Simulation summary

| Formula | Symmetry | Theory | Bulk modulus K [GPa] |
|---|---|---|---|
| tetragonal V₆CoPd | P4/mmm | DFT-r2SCAN | 162 |
| HoFe2Ge2 | I4/mmm | DFT-r2SCAN | 116 |
| tetragonal RhPdPb₄ | I422 | DFT-PBEsol | 88 |
| rhombohedral BeNi₇Sn₈(BO₃)₁₆ | R3̄ | r²SCAN+U | 177 |
| trigonal YTiSbO₆ | P312 | DFT-r2SCAN | 162 |
| trigonal Hf₅N₄ | P3̄m1 | DFT-r2SCAN | 246 |
| trigonal Ni₁₅ZnSi₂₄ | P3m1 | DFT-r2SCAN | 164 |
| orthorhombic BaCdGeTe₄ | Ama2 | r²SCAN+rVV10 | 26 |
| tetragonal LiMg₂₄Ni₇O₃₂ | P4/mmm | r²SCAN+U | 173 |
| cubic AgRh₂S₄ | Fd3̄m | DFT-r2SCAN | 108 |
| rhombohedral Sr₃FeRhO₆ | R3̄c | DFT-r2SCAN | 127 |
| rhombohedral Mg₅In | R32 | DFT-r2SCAN | 42 |